r2SCAN predicts that a Zn atom (bonded to 5 O; 3.68 Å from the defect) at an O vacancy holding one H (charge +1; as H on metal; the missing O was bonded to 2 In, 1 Ga and 1 Zn; nearest metals In at 2.0 Å, Zn at 2.1 Å, In at 2.4 Å, Ga at 3.0 Å and Ga at 3.3 Å) in amorphous oxide with a metal composition of In:Ga:Zn = 1:3:2 (remark: not checked against measurements; a learned potential made the glass; without the cell's charged background, about 0.2 eV higher per unit of positive charge; with the core hole its sign may differ) has an initial-state Zn 1s core-level binding energy shift relative to the Zn average in the defect-free film of 0.20 eV and an initial-state contribution to the Zn 1s binding energy shift, referenced to the same atom with no defect present of 0.05 eV.
r2SCAN with a full core hole predicts that an O atom (of a hydroxyl; neighbours Ga at 1.91 Å (which has 4 O), Ga at 1.93 Å (5 O); H at 0.983 Å; 0.98 Å from the defect) at interstitial H (charge +1; as a hydroxyl; nearest metals Ga at 2.4 Å, Ga at 2.4 Å, Ga at 2.8 Å, Zn at 2.9 Å and Ga at 3.0 Å) in amorphous oxide with a metal composition of In:Ga:Zn = 1:4:1 (remark: such values missed their lab check; a learned potential made the glass) has an O K-edge absorption onset shift relative to the same atom without the defect of 1.40 eV and an O K-edge absorption centroid shift relative to the same atom without the defect of 0.82 eV.
PBEsol gives a single Mg adatom on hydroxylated α-Al2O3(0001), with 15.3 bridging OH per nm² (unreacted with the surface) (remark: the same calculation in r2SCAN+rVV10 missed its lab check) an adatom binding energy Eb, free-atom reference (positive = bound) of 0.42 eV.
PBEsol ΔSCF on HSE06 geometries gives an O atom (bonded to 2 Si at 1.60 to 1.67 Å with an angle of 156°; 3.5 Å from the defect's centre; 0.4 Å into the amorphous SiO2 from the interface) at a Si dangling bond (backed by three Si) (charge -1; 0.5 Å into the Si from the interface) in a stack of SiO2 film on the Si(001) substrate (remark: atoms' shifts narrowly missed their lab check; one small model of the interface) an O 1s binding energy shift relative to the average inside the defect-free amorphous SiO2 of -1.53 eV, an initial-state O 1s CLS vs. the mean line of the defect-free a-SiO2 interior of -0.47 eV and a core-hole relaxation contribution to the O 1s chemical shift vs. the defect-free a-SiO2 interior average of -1.06 eV.